When a (011̄8)-oriented surface of erbium bismuth telluride ErBiTe₃ in R3m, no. 160 is calculated with r²SCAN+rVV10, the surface energy γ is 0.49 J m-2. We ran r²SCAN on ordered Hg₀.₂₅Zn₀.₇₅O in Pmn2₁, no. 31 (remark: the crystal is unstable) and found that its ΔE for O₂ release is 0.75 eV per molecule. We ran r²SCAN on ordered MgTe₀.₂Se₀.₈ in I4̄m2, no. 119 and found that its heat of formation is -1.38 eV per atom. When the Ti-Co-Ru-Ga compound TiCoRuGa in F4̄3m, no. 216 is calculated with r²SCAN, the average volume per atom is 13.0 Å³/atom.